Calculated properties

1. Ag2SnTe2Se (Cmc21), Pd_i center: the study of a defect (r²SCAN+rVV10, against HSE06's band edges) mid-gap defect formation energy in the most favourable chemical-potential limit 1.23 eV, midgap interstitial formation energy E_form relative to the elemental phase 0.18 eV
2. BaLa4Ag5 (P4/mmm), (1 1 0) facet: r²SCAN surface energy γ 0.76 J/m^2